Task: estimate the DFT (r2SCAN) result for GaSi64 (111) (space group P-43m) (top layer 16 Si, then Si).
Answer: workfunction 5.00 eV

Task: estimate the r²SCAN+rVV10 result for cubic antiperovskite SnBa3O (100) (top layer Ba2O, then BaSn).
Answer: workfunction 2.63 eV

Q: What does DFT (r2SCAN) give for the (100) surface of CuAl (space group Pmma) (ending in CuAl over CuAl)?
A: The workfunction is 4.53 eV.

Task: estimate the DFT (r2SCAN) result for brownmillerite GaMnCa2O5 (100) (space group Ima2) (top layer O, then Mn).
Answer: workfunction 5.87 eV

Task: estimate the r²SCAN+rVV10 result for the (101) surface of Cu2SiTe3 (space group Imm2) (ending in 3 Te over Si).
Answer: workfunction 5.50 eV

Task: estimate the DFT (r2SCAN) result for Fe2TmO4 (10-17) (space group R-3m) (top layer O, then half a plane of Fe and O).
Answer: workfunction 4.18 eV

Task: estimate the DFT (r2SCAN) result for Al8Cr4Dy (110) (space group I4/mmm) (top layer 2 Cr, then 2 Al).
Answer: workfunction 4.09 eV

Task: estimate the DFT (r2SCAN) result for AlPt7Ca2P3 (101) (space group I-4m2) (top layer Pt, then P, Pt, Pt, Pt, P, Pt and P).
Answer: workfunction 5.19 eV

Q: What does DFT (r2SCAN) give for Zr6CN3 (0001) (space group R3) (top layer N, then 3 Zr and C)?
A: The workfunction is 4.21 eV.

Task: estimate the DFT (r2SCAN) result for FeHfSi2 (001) (space group Immm) (top layer 2 Hf, then 2 Si).
Answer: workfunction 3.45 eV

Q: What does DFT (r2SCAN) give for AgCu7 (110) (space group Fm-3m) (top layer half a plane of Cu, then Cu3Ag)?
A: The workfunction is 4.48 eV.

Q: What does DFT (r2SCAN) give for the (0001) surface plane of SrGa2 (strontium digallide) (space group P6/mmm) (top layer 2 Ga, then Sr)?
A: The workfunction is 4.76 eV.

Q: What does DFT (r2SCAN) give for Ga2PtNiLa (103) (space group P4/nmm) (top layer NiGa, then Pt)?
A: The workfunction is 3.86 eV.

Q: What does DFT (r2SCAN) give for La6Si7Br3 (001) (space group Pmmn) (top layer Br, then 2 Br, 2 La and Si)?
A: The workfunction is 4.49 eV.

Task: estimate the DFT (r2SCAN) result for Fe3W3N (110) (space group Fd-3m) (top layer 2 W, then FeN).
Answer: workfunction 4.55 eV

Task: estimate the DFT (r2SCAN) result for the (101) surface of Fe7Si (space group I4/mmm) (ending in Fe over Si).
Answer: workfunction 4.14 eV